{"formula": "AlGaSe3", "sg": "Cm", "xc": "rev-vdW-DF2", "remark": "doubtful: it includes the strain energy of another functional's geometry", "enthalpy of formation [eV atom⁻¹]": -0.63}
{"formula": "In16NO23", "sg": "P1", "xc": "r2SCAN+rVV10", "calculated largest energy gap near the Fermi level [eV]": 1.164, "calculated highest occupied to lowest unoccupied eigenvalue gap [eV]": 1.164}